[DFT-PBEsol] monoclinic BePbSn₂Te₄ (beryllium lead tin telluride) [P2/m]: lowest optical phonon frequency at Γ (imaginary shown as negative) = -197.7 1/cm